| Compound | System | Functional | Remark | Result |
|---|---|---|---|---|
| bare monoclinic HfO2(-111) | surface O atom (bonded to 3 Hf, and to Sn of the adsorbate; 0.5 Å below the adsorbate-free surface's top heavy atom) beside the adsorbed product of the step Sn(NMe2)4 → Sn(NMe2)3* + NMe2*, coverage 0.76 per nm² | r2SCAN ΔSCF on r2SCAN+rVV10 geometries | its lab check passed, but had no case like this; the product may have lower forms | BE(O 1s) relative to E$_{vac}$ of the surface prior to adsorption (single-line experimental calibration) 535.39 eV; oxygen 1s core-electron binding energy shift (ΔCEBE) from the same level in the substrate -0.09 eV; initial-state component of the O 1s binding energy shift with respect to the substrate line 0.06 eV; relaxation contribution to the O 1s chemical shift with respect to the substrate peak -0.15 eV |
| amorphous SiO2 with 4.1 OH per nm² | surface O atom (bonded to H and Si, and to Mg of the adsorbate; 0.4 Å below the adsorbate-free surface's top heavy atom; one of 2 alike) beside intact adsorbed MgCp2, coverage 0.69 per nm² | HSE06 ΔSCF on r2SCAN+rVV10 geometries | its lab check passed, but had no case like this; one small patch, and a learned potential made the glass; the surface is metastable, as it has a lower form; partly dissociated, with a bond stretched by over 18% | BE(O 1s) relative to E$_{vac}$ of the surface prior to adsorption (single-line experimental calibration) 538.35 eV; oxygen 1s core-electron binding energy shift (ΔCEBE) from the same level in the substrate 0.18 eV |
| clean monoclinic ZrO$_2$(-111) slab | surface O atom (bonded to 3 Zr, and to Ga of the adsorbate; 0.6 Å below the adsorbate-free surface's top heavy atom) beside intact adsorbed GaMe3, adsorbed at a surface density of 0.75 × 10¹⁴ per cm² | HSE06 ΔSCF on r2SCAN+rVV10 geometries | its lab check passed, but had no case like this | BE(O 1s) relative to E$_{vac}$ of the surface prior to adsorption (single-line experimental calibration) 535.30 eV; oxygen 1s core-electron binding energy shift (ΔCEBE) from the same level in the substrate 0.12 eV |